| Crystal | System | Functional | Remark | Thermochemical threshold energy at 0 K [eV] |
|---|---|---|---|---|
| gas-phase dissociative ionization e⁻ + NHMe → CH2=NH⁺ + H + 2 e⁻ | parent molecule: methylaminyl radical | B2GP-PLYP-D3(BJ)//ωB97X-D3(BJ) | not checked against measurements | 11.12 |
| dissociative electron attachment to gas-phase SiFI3 yielding SiI3⁻ + F | - | ωB97M-V//ωB97X-D3(BJ) | not checked against measurements | 2.83 |
| gas-phase dissociative electron attachment e⁻ + SiH2(NMe2) → SiH(NMe2)⁻ + H | - | B2GP-PLYP-D3(BJ)//ωB97X-D3(BJ) | not checked against measurements | 2.12 |
| gas-phase DI process e⁻ + SiH(NH$_{2}$) → 2e⁻ + SiH⁺ + NH$_{2}$ | - | B2GP-PLYP-D3(BJ)//ωB97X-D3(BJ) | not checked against measurements | 12.33 |
| dissociative (e,2e) reaction of gas-phase SO$_{2}$Br$_{2}$ leading to neutral SO$_{2}$Br and the Br⁺ ion | - | B2GP-PLYP-D3(BJ)//ωB97X-D3(BJ) | not checked against measurements | 13.44 |
| dissociative electron capture by Ni(CO) in the gas phase to form Ni⁻ and CO | - | B2GP-PLYP-D3(BJ)//ωB97X-D3(BJ) | not checked against measurements; the double hybrid and the other functionals disagree | 1.81 |
| gas-phase dissociative electron attachment e⁻ + RhCp(C2H4) → Rh(C2H4)⁻ + Cp | - | r²SCAN-D4//ωB97X-D3(BJ) | not checked against measurements | 2.61 |
| gas-phase dissociative electron attachment e⁻ + SiF(OEt) → Si(OEt)⁻ + F | - | r²SCAN-D4//ωB97X-D3(BJ) | not checked against measurements | 5.78 |